[r²SCAN] La6InAl (P4/mmm): ρλ figure of merit along the worst transport axis = 14.6 ×10⁻¹⁶ Ω m², spin polarization of the current = 1 %
[r²SCAN] La3Pd4Ge2Si2 (Immm): ρλ figure of merit along the worst transport axis = 29.8 ×10⁻¹⁶ Ω m²
[r²SCAN] Cu6GaIn (Pmm2): ρλ figure of merit along the worst transport axis = 9.67 ×10⁻¹⁶ Ω m²
[r²SCAN] Ti2Pt9Cu (P4/mmm): ρλ figure of merit along the worst transport axis = 14.7 ×10⁻¹⁶ Ω m²
[r²SCAN] Ag2FeLa6 (P21/c): ρλ figure of merit along the worst transport axis = 32.6 ×10⁻¹⁶ Ω m²
[r²SCAN] Sc6InAs2Te3 (C2/m): ρλ figure of merit along the worst transport axis = 42.7 ×10⁻¹⁶ Ω m²
[r²SCAN] Sc2Zr (C2/m): ρλ figure of merit along the worst transport axis = 33.5 ×10⁻¹⁶ Ω m², spin polarization of the current = 14 %
[r²SCAN] Ga3Si3Y10 (P-62m): ρλ figure of merit along the worst transport axis = 126 ×10⁻¹⁶ Ω m², spin polarization of the current = -14 %
[r²SCAN] Ag7Al2 (P-3m1): ρλ figure of merit along the worst transport axis = 10.8 ×10⁻¹⁶ Ω m²
[r²SCAN] IrLuSn (P-62m): ρλ figure of merit along the worst transport axis = 26.4 ×10⁻¹⁶ Ω m²
[r²SCAN] AlBaMg2 (Cmcm): ρλ figure of merit along the worst transport axis = 29.5 ×10⁻¹⁶ Ω m²
[r²SCAN] AuCu5 (Cm): ρλ figure of merit along the worst transport axis = 9.09 ×10⁻¹⁶ Ω m²
[r2SCAN+rVV10] PdPt5Te12 (C2/m): ρλ figure of merit along the worst transport axis = 43.8 ×10⁻¹⁶ Ω m²
[r²SCAN] Pt3Sc2Zn2 (C2/m): ρλ figure of merit along the worst transport axis = 20.5 ×10⁻¹⁶ Ω m²
[r²SCAN] Ga4La3Rh4 (C2/m): ρλ figure of merit along the worst transport axis = 24.2 ×10⁻¹⁶ Ω m²
[r²SCAN] Ca3N6Th2U (C2/m): ρλ figure of merit along the worst transport axis = 54.2 ×10⁻¹⁶ Ω m²
[r²SCAN] TaWAl6 (P4/mmm): ρλ figure of merit along the worst transport axis = 23.2 ×10⁻¹⁶ Ω m²
[r²SCAN] MgRh2P (Pnma): ρλ figure of merit along the worst transport axis = 33.4 ×10⁻¹⁶ Ω m²
[r²SCAN] AlAu4Mn (C2/m): ρλ figure of merit along the worst transport axis = 22.1 ×10⁻¹⁶ Ω m²
[r²SCAN] Ni3Sn4 (C2/m): ρλ figure of merit along the worst transport axis = 24.7 ×10⁻¹⁶ Ω m²
[r²SCAN] InVZn2 (P4/mmm): ρλ figure of merit along the worst transport axis = 26.8 ×10⁻¹⁶ Ω m²
[r²SCAN] PbPd2Sr2 (C2/c): ρλ figure of merit along the worst transport axis = 28.5 ×10⁻¹⁶ Ω m²
[r²SCAN] Nb5Ru6Zr (P2/m): ρλ figure of merit along the worst transport axis = 19.9 ×10⁻¹⁶ Ω m²
[r²SCAN] Nb5Si4 (P41212): ρλ figure of merit along the worst transport axis = 29.4 ×10⁻¹⁶ Ω m²
[r²SCAN] Al5Fe6 (C2/m): ρλ figure of merit along the worst transport axis = 22.1 ×10⁻¹⁶ Ω m², spin polarization of the current = 76 %
[r²SCAN] P2Pd7Sb2Sr (C2/m): ρλ figure of merit along the worst transport axis = 26.5 ×10⁻¹⁶ Ω m²
[r²SCAN] FeIrPd (P4/nmm): ρλ figure of merit along the worst transport axis = 21.1 ×10⁻¹⁶ Ω m²
[r2SCAN+rVV10] SnSrTe3 (Pnma): ρλ figure of merit along the worst transport axis = 144 ×10⁻¹⁶ Ω m²
[r²SCAN] Ca3S8Sc3Zn (R-3m): ρλ figure of merit along the worst transport axis = 40.6 ×10⁻¹⁶ Ω m²
[r²SCAN] NbNiRh2 (P4/mmm): ρλ figure of merit along the worst transport axis = 17.6 ×10⁻¹⁶ Ω m², spin polarization of the current = -25 %
[r²SCAN] Ga2Pd2Sr (P4/nmm): ρλ figure of merit along the worst transport axis = 30.0 ×10⁻¹⁶ Ω m²
[r²SCAN] B6La5Mn2 (R-3m): ρλ figure of merit along the worst transport axis = 40.9 ×10⁻¹⁶ Ω m²